First-principles data

[HSE06 hybrid DFT] TlHgF2 (I4/mmm): computed min. direct gap = 3.60 eV